Computed values

PBEsol run on tetragonal Br2Cs(110) surface (I4/mmm, No. 139), 13.8 Å film finished: valence band maximum below the vacuum level = 5.62 eV
r2SCAN+SOC run on alpha-OsP4 (P21/c), (010) surface, 14.0 Å film finished: valence band maximum below the vacuum level = 5.57 eV
HSE06 run on CaFeO3 (Pnma), (100) surface, 7.9 Å film finished: valence band maximum below the vacuum level = 6.90 eV
BEEF-vdW run on Ca2O4V, thin film exposing the (010) face, about 14 Å thick (on the ordered crystal's own axes) finished: valence band maximum below the vacuum level = 2.85 eV
HSE06 run on MgCu2SiSe4 (I-42m), (100) surface, 8.5 Å film (remark: doubtful: the cells may differ in a second way, such as a distortion that only some of them made, so their differences needn't come from the stated change) finished: valence band maximum below the vacuum level = 6.01 eV
HLE17 run on Cs2NaScH6 (Fm-3m), (110) surface, 9.4 Å film finished: valence band maximum below the vacuum level = 6.22 eV
GAM run on orthorhombic AsPSr2Zn(100) surface (Cmc21, No. 36), 8.4 Å film finished: valence band maximum below the vacuum level = 3.12 eV
LDA+U run on BaV2O6 (P21/c), (010) surface, 5.3 Å film finished: valence band maximum below the vacuum level = 6.28 eV
HISS run on monoclinic HOSeY(010) surface (P21/m, No. 11), 9.9 Å film finished: valence band maximum below the vacuum level = 5.67 eV
HSE06+D3 run on rhombohedral ordered Hf0.75Ti0.25S2 (R-3m, No. 166), isolated sheet, 3 layers finished: valence band maximum below the vacuum level = 6.81 eV
HSE12 run on CoI3 (C2/m), sheet, 2 layers finished: valence band maximum below the vacuum level = 6.21 eV
PBEsol run on trigonal ordered Cs0.5K0.5CdP(11-20) surface (P-3m1, No. 164), 4.4 Å film finished: valence band maximum below the vacuum level = 2.41 eV
vdW-DF-C09 run on ZnGeO3 (Pnma), (100) surface, 10.1 Å film finished: valence band maximum below the vacuum level = 6.47 eV
HLE16 run on LiAlH4 (I41/a), (001) surface, 5.2 Å film finished: valence band maximum below the vacuum level = 7.89 eV
PBEsol run on trigonal GeHgSe(11-20) surface (P3m1, No. 156), 7.9 Å film finished: valence band maximum below the vacuum level = 4.71 eV
r2SCAN+rVV10 run on orthorhombic Cu2O(100) surface (Cmcm, No. 63), 11.0 Å film finished: valence band maximum below the vacuum level = 5.30 eV; vs experiment: Cu2O (Pn-3m): ionisation energy 5.15 eV (photoemission threshold)
r2SCAN+D3(BJ)-ATM run on Hf2CN4 (P-3m1), (10-11) surface, 5.7 Å film finished: valence band maximum below the vacuum level = 5.81 eV
MVS run on orthorhombic I3Pu (Cmcm, No. 63), isolated sheet, 2 layers finished: valence band maximum below the vacuum level = 6.02 eV
PBEsol run on Y2ScGaN4 (C2/m), (010) surface, 6.5 Å film finished: valence band maximum below the vacuum level = 3.35 eV
PBEsol run on monoclinic ordered Mg0.5Cd0.25Zn0.25Se(010) surface (Cm, No. 8), 6.3 Å film finished: valence band maximum below the vacuum level = 5.97 eV
r2SCAN+D3(BJ)-ATM run on orthorhombic AgSSb(100) surface (Pnma, No. 62), 12.3 Å film finished: valence band maximum below the vacuum level = 4.82 eV
HSE06 run on orthorhombic BiO8SbSc2(010) surface (Cmmm, No. 65), 3.5 Å film finished: valence band maximum below the vacuum level = 7.43 eV
LDA run on cubic Se8SiTa4(001) surface (F-43m, No. 216), 10.3 Å film finished: valence band maximum below the vacuum level = 4.62 eV
HSE06 run on tetragonal CaCoF4(001) surface (I41/a, No. 88), 5.5 Å film finished: valence band maximum below the vacuum level = 7.43 eV